First-principles data

Within HSE06, Sn on La's site in hexagonal La2O3 (space group P-3m1) (net spin 0 μB at charge -1 and 1 μB at charge -2, in a metastable form at charge -1) (remark: one charge is never the lowest (negative U)) is found to have a generalized coordinate change ΔQ, charge states -1/-2 of 9.47 amu^½ Å and a largest single-atom relaxation between charge states -1 and -2 of 0.61 Å.
Ti at the fcc Al Σ19(331)[1-10] symmetric tilt grain boundary (0.87 nm² per solute atom) was studied in PBEsol (remark: the same calculation in r2SCAN missed its lab check; may depend on the cell's size), where its E_seg at the most favorable segregation site, relative to a substitutional site in bulk Al (negative if bound) equals -0.05 eV.
Within PBEsol on HSE06 geometries, an interstitial Cu atom in diamond cubic silicon (charge 0, spin 1/2, about Td symmetry, nucleus: Si with 4 Si at 2.35 to 2.36 Å, 4.78 Å from the atom with the most spin, mean of 4 alike) (remark: probably depends on the cell's size; the isotropic part lacks core polarization) is found to have a ²⁹Si isotropic hyperfine coupling constant of -59.7 MHz and a ²⁹Si anisotropic HFCC A_aniso (A∥ = A_iso + 2A_aniso) of -1.96 MHz.
the reaction Ru(CH2CHCHCH2)(PhEt)* → Ru(CH2CHCHCH)(PhEt)* + H* on Ru(0001) precovered with 10.1 H per nm² (1.59 nm² cell, PhEt: ethylbenzene) was studied in r2SCAN+rVV10//rev-vdW-DF2 (remark: the same calculation in rev-vdW-DF2 missed its lab check on clean surfaces' barriers; an adsorbate's ring lies on the surface, and has nearly left its metal; the search may have missed a lower arrangement of the layer), where its E_TS − E_IS, with the adsorbed reactant as initial state equals 0.66 eV.
Mo(CH2CHCH2)3 adsorbed on Mo(110) precovered with 9.1 O per nm² (1.75 nm² cell) was studied in optB88-vdW//rev-vdW-DF2 (remark: the same calculation in rev-vdW-DF2 missed its lab check on clean surfaces), where its formation energy relative to Mo(s), CH4(g) and H2(g) equals 7.38 eV and its shift in adsorption energy vs. the clean surface (positive if weaker) equals 1.63 eV.
Within transition-state theory with Eckart tunneling on ωB97M-V//ωB97X-D3(BJ), the reaction of Rh(C5H7O2)(cod) with SiCl4 in the gas phase to give Rh(cod)Cl and SiCl3OC(CH3)(CHC(CH3)(O)) (acac: acetylacetonate, cod: 1,5-cyclooctadiene) (remark: not checked against measurements) is found to have a log10 k_HPL at 100 °C (k in cm³/molecule/s) of -21.1, a log10 k_HPL at 200 °C (k in cm³/molecule/s) of -20.0, a log10 k_HPL at 300 °C (k in cm³/molecule/s) of -19.3 and a log10 k_HPL at 400 °C (k in cm³/molecule/s) of -18.7.
Within rev-vdW-DF2//r2SCAN+rVV10, the etch step (*Ge)GeF3 + F(g) → *Ge• + GeF4(g) (F• breaking the last Ge-Ge back bond; once the site has reacted with 2 HF) on Ge(111) whose top-layer Ge atoms each carry one H (in-plane supercell area: 1.25 nm2) (remark: r2SCAN+rVV10 missed its lab check on barriers; its electronic state is in doubt; no saddle was found; semilocal DFT tends to lower or remove radicals' barriers) is found to have a maximum energy climb along the path through desorption, from any state to a later one of 0.23 eV.
the oxidation of the Si–Sn bond in the SiGeSn cluster model SiF3-SnH3 by HO2⁻ in water (stepwise oxidation mechanism, 3 additional explicit waters, etchant concentration 1 mol/L) was studied in B3LYP-D4/C-PCM (remark: this method missed its lab check), where its free energy difference at 25 °C between the two points that fix the ωB97M-V barrier (upper minus lower) equals 21.3 kJ mol⁻¹.
the reaction Ir(CH2CHCH2)3(g) → Ir(s) + CH2CCH2(g) + 3 C2H2(g) + 5/2 H2(g) was studied in ωB97M-V with measured sublimation enthalpies (remark: this method missed its lab check), where its enthalpy change of the reaction at 298 K equals 6.75 eV.
Within PBE0-D3(BJ)/SMD//B3LYP-D4 with 12 explicit outer waters, the complex-formation equilibrium Ce(C2O4)(H2O)7⁺ + C2O4²⁻ = Ce(C2O4)2(H2O)4⁻ + 3 H2O in aqueous medium (ligand, in any protonation state: oxalate) (remark: the same calculation in ωB97M-V/SMD missed its lab check; the method's mean absolute error on like measurements is 3.3 log units) is found to have a log10 of the complex formation constant at 25 °C of 5.6.
Within PBEsol on r2SCAN geometries, Ir migration by the vacancy mechanism in NbSi2 (space group P6222) (on Nb's site, paired with a vacancy of Nb) (remark: not checked against measurements) is found to have a vacancy–solute binding energy, positive for attraction of 0.41 eV.
Within BEEF-vdW on rev-vdW-DF2 geometries, an ordered monolayer of the carboxylic acid C5H10O2 (R-COOH → RCOO* + ½ H2, R = butyl) on bare NiAl(110) (3.46 molecules per nm², 2 per cell) (remark: not checked against measurements) is found to have a per-molecule reaction energy ΔE_r (from the uncoated surface and gaseous reactant, ΔE_r < 0 favorable) of -1.52 eV and a work function of the bare surface of 4.89 eV.